{"formula": "HfO₂(1̄11) (monoclinic, hydroxylated, 2.3 terminal OH nm⁻² + 2.3 bridging OH nm⁻²)", "case": "surface O atom (bonded to Hf, and to Hf of the adsorbate; accepting an H bond from O; level with the adsorbate-free surface's top heavy atom) beside the adsorbed product of the step O-H* + Hf(NEtMe)4 → O-Hf(NEtMe)3* + HNEtMe, coverage 0.76 × 10¹⁴ cm⁻²", "xc": "r2SCAN+rVV10", "remark": "the product may have lower forms", "interatomic distance between bonded O and Hf atoms [Å]": 2.05, "d(O–Hf_ads) [Å]": 1.92, "d(H···A) of the H-bond accepted from O [Å]": 1.90}